Computed values

We ran r²SCAN+U shifted to the HSE06 gap on FePaP2O8 in P-1, No. 2 and found that its direct absorption onset at α = 1 μm⁻¹ is 3.77 eV, its theoretical absorption onset relative to the band gap is 0.82 eV, its direct absorption onset at α = 10 μm⁻¹ is 3.82 eV, its α_dir(589 nm) is 0.00 per μm and its ideal PCE at 0.5 μm absorber thickness (direct transitions only) is 0.8 %. We ran r²SCAN+U shifted to the HSE06 gap on Cr2SrF6 in C2/m, No. 12 and found that its direct absorption onset at α = 1 μm⁻¹ is 3.93 eV, its theoretical absorption onset relative to the band gap is 0.02 eV, its direct absorption onset at α = 10 μm⁻¹ is 7.46 eV, its α_dir(589 nm) is 0.00 per μm and its ideal PCE at 0.5 μm absorber thickness (direct transitions only) is 0.1 %. When C14H8Cl2N2O in P-1 is calculated with r²SCAN+rVV10 shifted to the HSE06 gap, the direct absorption onset at α = 1 μm⁻¹ is 4.14 eV, the theoretical absorption onset relative to the band gap is 0.17 eV, the direct absorption onset at α = 10 μm⁻¹ is 4.17 eV, the α_dir(589 nm) is 0.00 per μm and the ideal PCE at 0.5 μm absorber thickness (direct transitions only) is 0.0 %. When Na2CeCl6 in R-3 is calculated with r²SCAN+rVV10 shifted to the HSE06 gap, the direct absorption onset at α = 1 μm⁻¹ is 3.46 eV, the theoretical absorption onset relative to the band gap is 0.16 eV, the direct absorption onset at α = 10 μm⁻¹ is 3.52 eV, the α_dir(589 nm) is 0.00 per μm and the ideal PCE at 0.5 μm absorber thickness (direct transitions only) is 1.5 %. When C6H8Cl2N2O2Zn in Pc, No. 7 is calculated with r²SCAN+rVV10 shifted to the HSE06 gap, the direct absorption onset at α = 1 μm⁻¹ is 5.84 eV, the theoretical absorption onset relative to the band gap is 0.01 eV, the direct absorption onset at α = 10 μm⁻¹ is 5.87 eV, the α_dir(589 nm) is 0.00 per μm and the ideal PCE at 0.5 μm absorber thickness (direct transitions only) is 0.0 %. We ran r²SCAN shifted to the HSE06 gap on KNaTeO4 in P21/m and found that its direct absorption onset at α = 1 μm⁻¹ is 4.64 eV, its theoretical absorption onset relative to the band gap is 0.04 eV, its direct absorption onset at α = 10 μm⁻¹ is 5.20 eV, its α_dir(589 nm) is 0.00 per μm and its ideal PCE at 0.5 μm absorber thickness (direct transitions only) is 0.0 %. When ordered BaSe0.8S0.2 in Immm, No. 71 is calculated with r²SCAN+rVV10 shifted to the HSE06 gap, the direct absorption onset at α = 1 μm⁻¹ is 3.03 eV, the theoretical absorption onset relative to the band gap is 0.19 eV, the direct absorption onset at α = 10 μm⁻¹ is 3.30 eV, the α_dir(589 nm) is 0.00 per μm and the ideal PCE at 0.5 μm absorber thickness (direct transitions only) is 4.1 %. When CoInF5 in C2/c is calculated with r²SCAN+U shifted to the HSE06 gap, the direct absorption onset at α = 1 μm⁻¹ is 5.14 eV, the theoretical absorption onset relative to the band gap is 1.37 eV, the direct absorption onset at α = 10 μm⁻¹ is 6.33 eV, the α_dir(589 nm) is 0.00 per μm and the ideal PCE at 0.5 μm absorber thickness (direct transitions only) is 0.0 %. We ran r²SCAN+rVV10 shifted to the HSE06 gap on YTlNa2Br6 in R3, No. 146 and found that its direct absorption onset at α = 1 μm⁻¹ is 4.89 eV, its theoretical absorption onset relative to the band gap is 0.10 eV, its direct absorption onset at α = 10 μm⁻¹ is 4.90 eV, its α_dir(589 nm) is 0.00 per μm and its ideal PCE at 0.5 μm absorber thickness (direct transitions only) is 0.0 %. We ran r²SCAN+rVV10 shifted to the HSE06 gap on Rb2HgI2F2 in I4/mmm and found that its direct absorption onset at α = 1 μm⁻¹ is 3.31 eV, its theoretical absorption onset relative to the band gap is 0.23 eV, its direct absorption onset at α = 10 μm⁻¹ is 4.04 eV, its α_dir(589 nm) is 0.00 per μm and its ideal PCE at 0.5 μm absorber thickness (direct transitions only) is 1.9 %. When Ti3O8Se in P1, No. 1 is calculated with r²SCAN shifted to the HSE06 gap, the direct absorption onset at α = 1 μm⁻¹ is 4.21 eV, the theoretical absorption onset relative to the band gap is 0.27 eV, the direct absorption onset at α = 10 μm⁻¹ is 4.44 eV, the α_dir(589 nm) is 0.00 per μm and the ideal PCE at 0.5 μm absorber thickness (direct transitions only) is 0.0 %. When Np2RbF7 in Cmmm, No. 65 is calculated with r²SCAN shifted to the HSE06 gap, the direct absorption onset at α = 1 μm⁻¹ is 3.25 eV, the theoretical absorption onset relative to the band gap is 0.49 eV, the direct absorption onset at α = 10 μm⁻¹ is 5.03 eV, the α_dir(589 nm) is 0.00 per μm and the ideal PCE at 0.5 μm absorber thickness (direct transitions only) is 2.3 %. When TiPbSr2O6 in P2_1/c, No. 14 is calculated with r²SCAN shifted to the HSE06 gap, the direct absorption onset at α = 1 μm⁻¹ is 3.60 eV, the theoretical absorption onset relative to the band gap is 0.38 eV, the direct absorption onset at α = 10 μm⁻¹ is 4.02 eV, the α_dir(589 nm) is 0.00 per μm and the ideal PCE at 0.5 μm absorber thickness (direct transitions only) is 0.9 %. We ran r²SCAN+U+rVV10 shifted to the HSE06 gap on CoKRbCl4 in P2_1/m, No. 11 and found that its direct absorption onset at α = 1 μm⁻¹ is 4.73 eV, its theoretical absorption onset relative to the band gap is 0.04 eV, its direct absorption onset at α = 10 μm⁻¹ is 4.88 eV, its α_dir(589 nm) is 0.00 per μm and its ideal PCE at 0.5 μm absorber thickness (direct transitions only) is 0.0 %. We ran r²SCAN+U shifted to the HSE06 gap on ZnMn2F6 in Pnnm and found that its direct absorption onset at α = 1 μm⁻¹ is 5.66 eV, its theoretical absorption onset relative to the band gap is 0.87 eV, its direct absorption onset at α = 10 μm⁻¹ is 7.14 eV, its α_dir(589 nm) is 0.00 per μm and its ideal PCE at 0.5 μm absorber thickness (direct transitions only) is 0.0 %. We ran r²SCAN shifted to the HSE06 gap on Ba2CaB2O6 in C2/m, No. 12 and found that its direct absorption onset at α = 1 μm⁻¹ is 6.60 eV, its theoretical absorption onset relative to the band gap is 0.70 eV, its direct absorption onset at α = 10 μm⁻¹ is 7.20 eV, its α_dir(589 nm) is 0.00 per μm and its ideal PCE at 0.5 μm absorber thickness (direct transitions only) is 0.0 %.